First-principles data

## amorphous SiO₂ surface with OH at an areal density of 4.1 nm⁻², C atom (in CH3Al; bonded to 3 H and Al) of the adsorbed product of the step O-H* + O-AlMe2* → (O)2AlMe* + CH4 (earlier: AlMe3 monomer binds at O-H and loses Me as CH4), surface coverage 0.69 nm⁻²
PBEsol ΔSCF on r2SCAN+rVV10 geometries results
remark: its lab check passed, but had no case like this; one small patch, and a learned potential made the glass; the surface is metastable, as it has a lower form; the product may have lower forms
core-level C 1s binding energy (from the vacuum level of the adsorbate-free surface, calibrated to one measured line): 290.22 eV